Calculated properties

According to CCSD(T)//ωB97X-D3(BJ), the gas-phase ion-pair formation e⁻ + InMeI2 → InI2⁻ + CH3⁺ + e⁻ (remark: not checked against measurements) has a 0 K thermochemical limit for the reaction of 9.01 eV.
At the a mean-field microkinetic model on r2SCAN+rVV10//rev-vdW-DF2 (worse than guessing on published processes) level, thermal ALD of MoSi2 on Si-terminated tetragonal MoSi2(112) from MoH2Cp2, then SiHCl3, then H2 (doses: 10 Pa for 2 s then 100 Pa for 10 s then 100 Pa for 10 s, with 5 s purges) (remark: this model missed its lab check; growth from the precursor alone may be false; the model has no sink for the precursor's carbon, so any that stays limits growth; no growth of MoSi2, with solid SiC favoured; that may be false, as this functional puts deposition too far uphill) shows a net Mo deposition per ALD cycle at 200 °C of 0.00 atoms/nm², a net Si deposition per ALD cycle at 200 °C of 0.00 atoms/nm², a net Mo deposition per ALD cycle at 300 °C of 0.00 atoms/nm², a net Si deposition per ALD cycle at 300 °C of 0.00 atoms/nm², a net Mo deposition per ALD cycle at 400 °C of 0.00 atoms/nm² and a net Si deposition per ALD cycle at 400 °C of 0.00 atoms/nm².